Simulation summary

Compound & Space group & Case & Functional & Remark & Result \\
\hline
SrCaFe4Ge4 & Cmmm & - & PBEsol+SOC & - & DOS within ~0.2 eV of EF 1.042 states/eV per atom; maximum local spin moment 2.022 Bohr magnetons; max. abs. orbital moment on a single atom 0.072 Bohr magnetons \\
YCuMnGe2 & I-4m2 & - & LDA & - & DOS within ~0.2 eV of EF 0.597 states/eV per atom; degree of spin polarisation around EF -11.20 %; maximum local spin moment 2.498 Bohr magnetons \\
L21 Fe2MnSi & - & +3.6% shear strain between [110] and [001] & optB86b-vdW & - & DOS within ~0.2 eV of EF 1.020 states/eV per atom; average vF 1.283 10⁵ m/s; degree of spin polarisation around EF 98.35 %; maximum local spin moment 2.435 Bohr magnetons \\
B20 AlPt & - & +1.6% biaxial strain in the (111) plane, other dimensions held & WC & - & DOS within ~0.2 eV of EF 0.223 states/eV per atom \\
tetragonal ordered Hf0.5Zr0.5RuSb & P-4m2, no. 115 & -1.2% uniaxial strain along [110] & PBEsol & - & DOS within ~0.2 eV of EF 1.301 states/eV per atom; energy difference ΔE with respect to the unstrained lattice 1.447 meV atom⁻¹; σ (uniaxial, tension positive) -1.943 GPa \\
WS2 & P63mc & - & MS-PBEl & - & DOS within ~0.2 eV of EF 0.381 states/eV per atom \\
tetragonal ordered PdGe0.2Si0.8 & P4/mmm, no. 123 & on the lattice of Ru5GeSi4 & HSE06 & doubtful & DOS within ~0.2 eV of EF 0.232 states/eV per atom \\
monoclinic InCaGe & C2/m, no. 12 & - & r2SCAN+D3(BJ) & - & DOS within ~0.2 eV of EF 0.252 states/eV per atom \\
monoclinic Al2CuPtAg2 & C2, no. 5 & on the lattice of Ir2PtCuAl2 & HSE03+SOC & - & DOS within ~0.2 eV of EF 0.202 states/eV per atom \\
orthorhombic InAgPdCo & Pmmm, no. 47 & +4.5% shear strain between [001] and [010] & HSE06 & - & DOS within ~0.2 eV of EF 0.300 states/eV per atom; degree of spin polarisation around EF -1.02 %; maximum local spin moment 2.051 Bohr magnetons; energy difference ΔE with respect to the unstrained lattice 5.022 meV atom⁻¹; shear stress τ 2.257 GPa \\
orthorhombic VTi2Si3 & Amm2, no. 38 & at 12 GPa & LDA & - & DOS within ~0.2 eV of EF 0.612 states/eV per atom \\
hexagonal GaZnBa & P63/mmc, no. 194 & - & vdW-DF3-opt1 & - & DOS within ~0.2 eV of EF 0.868 states/eV per atom \\
orthorhombic ordered BaZn2Al0.5Ga0.5In & Amm2, no. 38 & - & PBEsol & - & DOS within ~0.2 eV of EF 0.411 states/eV per atom; isotropic shear modulus μ (Hill approximation) 25.40 GPa; VRH Young's modulus 65.36 GPa; Poisson's ratio νH in the Hill approximation 0.286; polycrystalline P-wave velocity 3.705 km/s; transverse wave speed cT in a polycrystalline solid 2.027 km/s \\
HgP2 & C2/m & - & MGGAC & - & DOS within ~0.2 eV of EF 0.320 states/eV per atom; average vF 8.818 10⁵ m/s \\
orthorhombic InCu2Sr2 & Immm, no. 71 & - & rSCAN & - & DOS within ~0.2 eV of EF 0.476 states/eV per atom \\
BaMg2AgAl & I4mm & - & LDA & - & DOS within ~0.2 eV of EF 0.816 states/eV per atom \\